Computed values

We ran DFT (PBEsol) on Rh3PtGa2 (P-3m1) (on the lattice of Rh3NiGa2) and found that its minimum optical phonon frequency ω_min at the Γ point (imaginary modes negative) is 113.2 cm-1. We ran hybrid DFT (HSE06) on LaScSbTe (R3m) and found that its minimum optical phonon frequency ω_min at the Γ point (imaginary modes negative) is 110.6 cm-1. When Zn2STe (R3m) (+1.8% shear strain between [0001] and [1-100]) is calculated with DFT (PBEsol), the minimum optical phonon frequency ω_min at the Γ point (imaginary modes negative) is 34.58 cm-1. We ran HSE06+D3(BJ) on MgVI4 (R-3m) and found that its minimum optical phonon frequency ω_min at the Γ point (imaginary modes negative) is 21.83 cm-1. When WMoPt4 (P4/mmm) (+2.4% uniaxial strain along [001], other dimensions held) is calculated with DFT (PBEsol), the minimum optical phonon frequency ω_min at the Γ point (imaginary modes negative) is 38.85 cm-1. When Cr2Ir (Cmcm) (+3.38% shear strain between [100] and [010]) is calculated with DFT (r2SCAN), the minimum optical phonon frequency ω_min at the Γ point (imaginary modes negative) is 98.82 cm-1. When Zn4SeS2Te (Cm) (+2.4% uniaxial strain along [100]) is calculated with DFT (PBEsol), the minimum optical phonon frequency ω_min at the Γ point (imaginary modes negative) is 49.33 cm-1. We ran DFT (PBEsol) on SrScGa (P4/nmm) and found that its minimum optical phonon frequency ω_min at the Γ point (imaginary modes negative) is 79.22 cm-1.